Computed values

compound & space group & theory & remark & result \\
\hline
barium lanthanum oxide (BaLa$_{2}$O$_{4}$) & Fd-3m & r²SCAN & - & hole self-trapping energy 0.47 eV; depth of the self-trapped hole's level 1.27 eV \\
InAl2Cl7 & C2 & r²SCAN & - & hole self-trapping energy 1.12 eV; depth of the self-trapped hole's level 2.47 eV \\
K11CuSi12O12N12 & P1 & r2SCAN+rVV10 & - & hole self-trapping energy 1.04 eV; depth of the self-trapped hole's level 2.17 eV \\
CaMgZn$_{2}$(NH$_{2}$)$_{3}$F$_{5}$ & P1 & r²SCAN & - & hole self-trapping energy 1.85 eV; depth of the self-trapped hole's level 3.68 eV \\
Zn(SH)$_{2}$ & Fdd2 & r²SCAN & no self-trapped carrier was found & hole self-trapping energy 0.00 eV \\
calcium cadmium oxide (Ca$_{4}$CdO$_{5}$) & I4/m & r²SCAN & - & hole self-trapping energy 0.33 eV; depth of the self-trapped hole's level 0.91 eV \\
chalcopyrite ZnSiAs$_{2}$ & I-42d & r²SCAN & no self-trapped carrier was found & hole self-trapping energy 0.00 eV \\
Al$_{2}$Si$_{2}$O$_{7}$ & C2/c & r²SCAN & - & hole self-trapping energy 0.95 eV; depth of the self-trapped hole's level 2.47 eV; depth of the level of a hole self-trapped on O 2.47 eV \\
Ba$_{3}$Nb$_{2}$O$_{7}$(O$_{2}$) & Cm & r²SCAN & - & hole self-trapping energy 1.30 eV; depth of the self-trapped hole's level 2.90 eV \\
Rb2MgSnO4 & I-4 & r²SCAN & - & hole self-trapping energy 0.70 eV; depth of the self-trapped hole's level 1.84 eV \\
K2MgSnO4 & Pc & r²SCAN & - & hole self-trapping energy 0.76 eV; depth of the self-trapped hole's level 1.87 eV \\
Li3Zn2Be2Al3S10 & P1 & r²SCAN & - & hole self-trapping energy 0.15 eV; depth of the self-trapped hole's level 1.03 eV \\